## gas-phase dissociative ionization e⁻ + In(CH2tBu)Cl2 → In(CH2tBu)Cl + Cl⁺ + 2 e⁻
r2SCAN-D4//ωB97X-D3(BJ) results
remark: not checked against measurements
0 K thermochemical threshold energy: 16.90 eV

## the reaction SiHCl3* → SiCl3* + H* on Si-terminated NbSi2(10-12)
harmonic transition-state theory on optB88-vdW//rev-vdW-DF2 results
remark: the same calculation in rev-vdW-DF2 missed its lab check on barriers; the saddle is mainly another motion than the bond's breaking
log₁₀ of the forward rate constant kf (s⁻¹) at 200 °C: 10.0
log₁₀ of the forward rate constant kf (s⁻¹) at 300 °C: 10.3
log₁₀ of the forward rate constant kf (s⁻¹) at 400 °C: 10.6
log10 kb (s⁻¹ per site, unit coverages) at 300 °C: 3.7
log10 of the fraction of gas-phase collisions with the surface that lead to reaction at 300 °C: -1.6

## Mo(CH3NCH2)(N(CH3)2)3 adsorbed on Mo(110) precovered with 14.3 Si per nm², in-plane cell area 1.75 nm²
rev-vdW-DF2 results
remark: an adsorbed state may be short-lived
d_min(Mo–Si), adsorbate Mo to surface Si: 2.56 Å
d_min(C–Si), adsorbate C to surface Si: 1.95 Å
d_min(N–Si), adsorbate N to surface Si: 1.86 Å
longest Mo-N bond length in the adsorbate: 2.35 Å
longest C-N bond length in the adsorbate: 1.50 Å

## reaction Co(CO)3(NO)* → Co(CO)3* + NO* on Co/Si-terminated CoSi(100) precovered with 6.8 Cl per nm², in-plane cell area 1.17 nm²
RPBE//rev-vdW-DF2 results
remark: the surface itself rearranges; the layer rearranges into a higher form than its reference, and a lower one may exist; the clean surface's value is doubtful
difference in gas-referenced transition-state energy between the covered and clean surfaces (covered − clean): 3.12 eV